According to PBE+D3(BJ), a NaCl-type rubidium hydride(110) slab (6.3 Å thick film) (remark: doubtful: it includes the strain energy of another functional's geometry) has an E_surf of 0.36 J/m².
At the DFT (LDA) level, SnGeSeTe (Pmc21) shows a directionally averaged hole effective mass (harmonic mean) of 0.250 mₑ.
At the DFT-PBEsol level, an O'3-sodium nickel oxide(100) slab (5.0 Å thick film) shows a theoretical bandgap energy of 0.23 eV.
At the DFT-PBE level, the point defect Li_Sn in stannous fluoride (P4_12_12) (1 out of 8) shows a unit-cell parameter a of 5.183 angstrom, a c of 8.091 angstrom, an average distance from the dopant site to its 4 nearest neighbors of 2.020 angstrom and a ΔV_atom/V_atom of -6.766 %.